DFT results

* hcp hafnium metal: r2SCAN mean linear thermal expansivity at 1000 K 6.7 ×10⁻⁶ K⁻¹, mean linear thermal expansivity at 1300 K 6.8 ×10⁻⁶ K⁻¹